Calculated properties

Crystal & Space group & Functional & Result \\
\hline
ordered K$_{0.75}$Na$_{0.25}$CuSe & Pmm2 & optB86b-vdW & volumetric mass density 3.78 g cm⁻³; E$_{compound}$ − E$_{competing}$ phases 91 meV/atom \\
trirutile nickel(II) antimonate & - & r2SCAN+U & volumetric mass density 6.58 g cm⁻³; E$_{compound}$ − E$_{competing}$ phases -163 meV/atom \\
NiPd$_{3}$Si$_{4}$ & P2$_{1}$/m & DFT (r2SCAN) & volumetric mass density 7.22 g cm⁻³; E$_{compound}$ − E$_{competing}$ phases 37 meV/atom; cohesive energy of the solid 4.93 eV/atom; DOS at E$_{F}$ 0.26 per eV per atom \\
Ba$_{3}$HgFe$_{4}$(SO$_{4}$)$_{8}$ & P-3 & r2SCAN+U & volumetric mass density 4.12 g cm⁻³; E$_{compound}$ − E$_{competing}$ phases 36 meV/atom \\